Simulation summary

formula; space group; functional; result
BaLaFeNbO6; I-4, no. 82; hybrid DFT (HSE06); calculated smallest direct gap 2.48 eV
K3La2ScS6; C2/m, no. 12; hybrid DFT (HSE06); "calculated smallest direct gap 3.50 eV; calculated Eg^SOC 3.23 eV"
LiY2CrO6; P21/c, no. 14; hybrid DFT (HSE06); calculated smallest direct gap 2.16 eV
MgHgSe2; P3m1; hybrid DFT (HSE06); "calculated smallest direct gap 1.14 eV; calculated Eg^SOC 1.03 eV; calculated min. direct gap (incl. SOC) 1.03 eV"
Cd2MnI6; P-31m, no. 162; hybrid DFT (HSE06); "calculated smallest direct gap 3.28 eV; calculated Eg^SOC 3.01 eV"
BaB4O6F2; P21/c; hybrid DFT (HSE06); "calculated smallest direct gap 8.64 eV; calculated Eg^SOC 8.52 eV"
C30H34O8; C2, no. 5; hybrid DFT (HSE06); "calculated smallest direct gap 5.46 eV; calculated Eg^SOC 5.42 eV"
Li3ScAs2; P-3m1; hybrid DFT (HSE06); "calculated smallest direct gap 1.35 eV; calculated Eg^SOC 0.24 eV; calculated min. direct gap (incl. SOC) 1.30 eV"
C30H28S2; P-1; hybrid DFT (HSE06); "calculated smallest direct gap 2.86 eV; calculated Eg^SOC 2.75 eV"
C21H21ClSn; R3, no. 146; hybrid DFT (HSE06); "calculated smallest direct gap 4.50 eV; calculated Eg^SOC 4.43 eV; calculated min. direct gap (incl. SOC) 4.47 eV"
KZnGaF6; Imma, no. 74; hybrid DFT (HSE06); "calculated smallest direct gap 6.33 eV; calculated Eg^SOC 6.32 eV"
Cs2UNpS4; P2/m, no. 10; hybrid DFT (HSE06); calculated smallest direct gap 0.53 eV
silver metavanadate; R-3, no. 148; DFT (r2SCAN); calculated smallest direct gap 1.73 eV
Cs2SrPbCl6; Fm-3m, no. 225; hybrid DFT (HSE06); "calculated smallest direct gap 5.27 eV; calculated Eg^SOC 4.52 eV; calculated min. direct gap (incl. SOC) 4.52 eV"
K4NpO5; P-1, no. 2; DFT (r2SCAN); "calculated smallest direct gap 1.98 eV; calculated Eg^SOC 1.72 eV"
K2AuCl4; P4/mmm, no. 123; r2SCAN+rVV10; "calculated smallest direct gap 0.83 eV; calculated Eg^SOC 0.76 eV"
Li2NiMnTi2O8; C2/m, no. 12; r2SCAN+U; calculated smallest direct gap 1.76 eV
Ag2ScGaS4; I-4; hybrid DFT (HSE06); "calculated smallest direct gap 3.11 eV; calculated Eg^SOC 2.96 eV"
Rb2U3TaO12; C2/m; hybrid DFT (HSE06); calculated smallest direct gap 2.86 eV
YZnPO; P4/nmm, no. 129; hybrid DFT (HSE06); "calculated smallest direct gap 2.03 eV; calculated Eg^SOC 2.01 eV"
Hg3MnO2F6; P-3m1; hybrid DFT (HSE06); "calculated smallest direct gap 3.78 eV; calculated Eg^SOC 3.69 eV"
potassium fluorochromate; P1, no. 1; hybrid DFT (HSE06); "calculated smallest direct gap 4.29 eV; calculated Eg^SOC 4.29 eV"
C13H10CuN2O6; P-1, no. 2; hybrid DFT (HSE06); calculated smallest direct gap 3.57 eV
C18H9F4N3O4; P-1, no. 2; r2SCAN+rVV10; calculated smallest direct gap 3.30 eV